Computed values

NaGeO(AsO4) (No. 15)
functional: r2SCAN
distance to the next valence band: 0.07 eV

RbKGeSe2S (No. 12)
functional: r2SCAN+rVV10
distance to the next valence band: 0.06 eV

chalcopyrite MgSnP2
functional: r2SCAN
distance to the next valence band: 0.01 eV

SrCa2WO6 (R3)
functional: r2SCAN
distance to the next valence band: 0.04 eV

Zn3GaB6PO12 (No. 160)
functional: r2SCAN
distance to the next valence band: 0.00 eV

Sr2GeS4 (No. 40)
functional: r2SCAN+rVV10
distance to the next valence band: 0.00 eV

hexagonal BiPO4 (P3121)
functional: r2SCAN
distance to the next valence band: 0.00 eV

Cs2HfCl4F2 (No. 12)
functional: r2SCAN+rVV10
distance to the next valence band: 0.22 eV

VO(PO4) (P4/n)
functional: r2SCAN+rVV10
distance to the next valence band: 0.75 eV

C10H7O5W (No. 2)
functional: r2SCAN+rVV10
distance to the next valence band: 0.02 eV

potassium calcium copper hydride KCaCuH4 (No. 11)
functional: r2SCAN
distance to the next valence band: 0.03 eV

C6H6As2Cl4N2 (No. 2)
functional: r2SCAN+rVV10
distance to the next valence band: 0.09 eV

CaYCuTe2Se (No. 63)
functional: r2SCAN+rVV10
distance to the next valence band: 0.04 eV

Ba2P2O7 (No. 1)
functional: r2SCAN
distance to the next valence band: 0.06 eV

DyTm2N3 (P-3m1)
functional: r2SCAN
distance to the next valence band: 0.00 eV

francium palladium hydride Fr2PdH4 (No. 136)
functional: r2SCAN+rVV10
distance to the next valence band: 0.00 eV